Computed values

Hf3TiSe8 [C2/m], sheet, 2 layers by LDA → work function 5.55 eV
WSiGe [Cmmm], gallium incorporated on the silicon sublattice (Ga_Si), 1-in-12 replacement by PET-OMat-S (machine-learned potential) → substitution energy 0.40 eV